crystal  space group  functional  result
K3Au2F9  C2/m  GGA-PBEsol  E_f -1.86 eV/atom
Ca2Hf5O12  P-1, no. 2  r²SCAN  average volume per atom 12.5 A^3/atom
Cs3NiO6  P-1, no. 2  r²SCAN+U  E_f -1.10 eV/atom
AuLaO3  P2/c, no. 13  HSE  calculated smallest direct band-gap energy E_g,dir 3.26 eV; density ρ 8.64 g/cc; E_hull (compound itself excluded from the hull) 34 meV/atom
KPtSe  P-6m2  r²SCAN  calculated bandgap 0.00 eV
CoI4K2  I-42m, no. 121  r²SCAN  average volume per atom 58.3 A^3/atom
CCaN2  Pnnm, no. 58  r²SCAN  net magnetization 0.00 Bohr magnetons per atom
Ra2AcTaO6  R-3  r²SCANh  E_f -3.28 eV/atom
Ca3MoO6  R-3  r²SCANh  E_f -2.92 eV/atom
Cs3O2Rb  R-3m, no. 166  r²SCAN+rVV10  density ρ 4.60 g/cc; E_hull (compound itself excluded from the hull) 16 meV/atom; energy of cohesion 2.64 eV/atom
Cl2I2Th  C2/m, no. 12  r²SCAN+rVV10  average volume per atom 37.8 A^3/atom
AgBaO3  Pm-3m, no. 221  r²SCAN  density ρ 6.94 g/cc; E_hull (compound itself excluded from the hull) 168 meV/atom; energy of cohesion 3.90 eV/atom; density of states at the Fermi level 0.60 per eV per atom
B4Ir3Na2Pt3  P6/mmm, no. 191  r²SCAN  net magnetization 0.00 Bohr magnetons per atom
C6N6Ni2Os  P-31m, no. 162  GGA-PBEsol  net magnetization 0.00 Bohr magnetons per atom
C3TaU2  P-6m2, no. 187  r²SCAN  density ρ 14.27 g/cc; E_hull (compound itself excluded from the hull) 3 meV/atom; energy of cohesion 7.44 eV/atom; density of states at the Fermi level 0.78 per eV per atom
F12Li5Ni2  P312, no. 149  r²SCAN+U  average volume per atom 9.4 A^3/atom